Simulation summary

## In5Al3P8 (space group R3m, #160), R3m order with 38% unlike pairs
GFN1-xTB (tight binding) results
configurational energy relative to the ordered R3m structure containing 25% unlike pairs: -47.28 meV per atom

## CuPt-ordered Ga2PAs (space group R3m, #160), R3m order with 50% unlike pairs
PET-MAD-S 1.6 (machine-learned potential) results
configurational energy relative to the ordered R3m structure containing 25% unlike pairs: 1.459 meV per atom

## GaAl2B2N5 (space group R3m), R3m order with 0% unlike pairs
r2SCAN meta-GGA results
configurational energy relative to the ordered R3m structure containing 25% unlike pairs: -8.553 meV per atom

## Cd2SSe (space group R3m, #160), R3m order with 12% unlike pairs
r2SCAN+rVV10 results
remark: doubtful: it includes the strain energy of another functional's geometry
configurational energy relative to the ordered R3m structure containing 25% unlike pairs: -0.166 meV per atom